First-principles data

Sr2Mg2SiGa (P21/m) / PET-OMAD-S (machine-learned potential) / heat of formation -0.37 eV atom⁻¹
hexagonal Zr2S (P63/mmc), under an applied pressure of 2.5 GPa / GFN1-xTB (tight binding) / atomic volume 23.4 Å³ per atom
orthorhombic MgLu3Rh3Cu2 (Amm2) / GGA-PBEsol / density of states within about 0.2 eV of the Fermi energy 0.419 states/eV per atom
trigonal Zr3S3Se2Te (P3m1), biaxially strained by +1.6% in the (0001) plane / HSE06+D3(BJ) / calculated VBM–CBM gap 0.00 eV
tetragonal TaMoCo (I4mm) / r2SCAN-L / net magnetization 0.67 Bohr magnetons per atom
C4H12Br4CuN2 (C2/c), at 12 GPa / rVV10 / maximum atom-resolved spin moment 0.407 μ_B
orthorhombic NbPt3 (Pmmn), biaxially strained by +1% in the (001) plane / GGA-PBEsol / calculated VBM–CBM gap 0.00 eV
monoclinic CaSbO3 (C2/m) / HSE06 hybrid DFT / atomic volume 13.5 Å³ per atom
tetragonal VSiP (P4/nmm), same cell size and shape as TaSiP / DFT-LDA / density of states within about 0.2 eV of the Fermi energy 0.291 states/eV per atom
trigonal ReCl6 (P-31m), biaxially strained by -2% in the (0001) plane / r2SCAN+rVV10 / out-of-plane strain normal to (0001) 0.598 %
Mg2HgCdSe4 (P31m) / HSE06 hybrid DFT / heat of formation -0.97 eV atom⁻¹
tetragonal Zr2GeAsTe2 (P-4m2) / HSE06+D3(BJ) / calculated VBM–CBM gap 0.00 eV
tetragonal Fe2Ru9Zn (P4/mmm) / PBEsol+DMFT / largest persistent d-electron local moment in the paramagnet 0.815 μ_B / maximum instantaneous local moment of a d shell 2.069 μ_B / effective mass enhancement 1.465
HfZr2S3Se3 (R3) / r2SCAN+D3(BJ) / calculated VBM–CBM gap 0.94 eV
ZrMn2Zn3 (P4/mmm), -3% biaxial strain in the (001) plane / r2SCAN meta-GGA / density of states within about 0.4 eV of the Fermi energy 0.489 states/eV per atom / maximum atom-resolved spin moment 3.871 μ_B / strain energy 7.518 meV/atom / mean in-plane stress σ∥ (positive = tensile) -2.340 GPa
monoclinic PdPtB (P2/m) / PET-OMat-S (machine-learned potential) / atomic volume 13.1 Å³ per atom
monoclinic AuSb3O6 (P2/m), under an applied pressure of 15 GPa / HSE06 hybrid DFT / calculated VBM–CBM gap 1.42 eV
MgAuAg (I4mm) / GGA-PBEsol / calculated VBM–CBM gap 0.00 eV
monoclinic AgNCO (P21/m), under an applied pressure of 1.5 GPa / evGW@r2SCAN / calculated minimum direct energy gap 5.957 eV
Pt5CuP (P4/mmm), +2.4% uniaxial strain along [100] / WC / density of states within about 0.2 eV of the Fermi energy 0.798 states/eV per atom
YOBr (P4/nmm) / r2SCAN+D3(BJ) / calculated VBM–CBM gap 4.95 eV
trigonal In6P3AsSb2 (P3m1), -1% axial strain in the [0001] direction / r2SCAN meta-GGA / strain energy 0.860 meV/atom / uniaxial stress (+ tensile, − compressive) -0.939 GPa
tetragonal Pt2HfGe2 (I4/mmm) / rVV10 (remark: doubtful: it relaxed to a cell whose proportions differ from the given one's by over 8%) / density of states within about 0.2 eV of the Fermi energy 0.443 states/eV per atom
tetragonal EuSrTi2O6 (I-42m), biaxially strained by -0.75% in the (001) plane / GGA-PBEsol / density of states within about 0.2 eV of the Fermi energy 1.051 states/eV per atom / near-EF spin polarization 86.72 % / maximum atom-resolved spin moment 6.425 μ_B / strain energy 1.504 meV/atom / mean in-plane stress σ∥ (positive = tensile) -2.511 GPa